Simulation summary

Ag adatom on Au(100)
functional: RPBE
remark: the same calculation in r2SCAN+rVV10 missed its lab check on metal adatoms
adsorption energy from the free atom (negative if bound): -1.903 eV

W adatom on pseudomorphic 2 ML Ru/Cu(111)
functional: RPBE
remark: the same calculation in r2SCAN+rVV10 missed its lab check on metal adatoms; the adatom is partly embedded, or the surface buckles under it; probably depends on the cell's size; the added element's arrangement is assumed
adsorption energy from the free atom (negative if bound): -6.252 eV

F adatom on Ag(100)
functional: r2SCAN+rVV10
remark: not checked against measurements
adsorption energy from the free atom (negative if bound): -3.899 eV

one Ru atom coadsorbed with 0.25 monolayer of N on Pt(111)
functional: r2SCAN+rVV10
remark: this method missed its lab check on metal adatoms; the adatom is metastable, as it's lower once it enters or rearranges the surface; the program warned about an electronic state; the added element's arrangement is assumed
adsorption energy from the free atom (negative if bound): -4.740 eV

isolated Ta adatom on W(110) under 3% biaxial compressive strain
functional: RPBE
remark: the same calculation in r2SCAN+rVV10 missed its lab check on metal adatoms
adsorption energy from the free atom (negative if bound): -6.587 eV

O adatom on Al(110)
functional: RPBE
remark: not checked against measurements
adsorption energy from the free atom (negative if bound): -6.623 eV

single ruthenium atom supported on bare m-HfO₂(1̄11)
functional: HSE06+D3(BJ)//r2SCAN+rVV10
remark: the same calculation in r2SCAN+rVV10 missed its lab check on metal adatoms; the adatom is metastable, as it's lower once it enters or rearranges the surface; D3's coefficients switch near this geometry
adsorption energy from the free atom (negative if bound): -2.640 eV

individual Au adatom on Mo(110) at +3% (tensile) in-plane biaxial strain
functional: RPBE
remark: the same calculation in r2SCAN+rVV10 missed its lab check on metal adatoms
adsorption energy from the free atom (negative if bound): -3.191 eV

single Co adatom on Ir(111) covered by one pseudomorphic Ru layer
functional: DFT (PBEsol)
remark: the same calculation in r2SCAN+rVV10 missed its lab check on metal adatoms; the added element's arrangement is assumed
adsorption energy from the free atom (negative if bound): -5.090 eV

a single Mn adatom on monolayer WS2 under 3% of biaxial tension
functional: HSE06+D3(BJ)//r2SCAN+rVV10
remark: the same calculation in r2SCAN+rVV10 missed its lab check on metal adatoms; the program warned about an electronic state; may depend on the cell and k-mesh; functionals disagree on its spin
adsorption energy from the free atom (negative if bound): -0.790 eV

single O atom adsorbed on clean TiC(100)
functional: RPBE
remark: not checked against measurements
adsorption energy from the free atom (negative if bound): -4.983 eV

a single Ga adatom on bare TiN(100)
functional: RPBE
remark: the same calculation in r2SCAN+rVV10 missed its lab check on metal adatoms; the program warned about an electronic state
adsorption energy from the free atom (negative if bound): -1.529 eV